Compound	Symmetry	Case	Method	Result
MgCd2ZnSe4	P-42m	neutral Zn vacancy, 32-atom cell, from the pure elements	PET-OMat-S+D3(BJ) (machine-learned potential)	energy of formation 3.41 eV
SrCa5S6 (010) surface	C2/m	6.0 Å thick	vdW-DF3-opt1	valence band maximum below the vacuum level 4.25 eV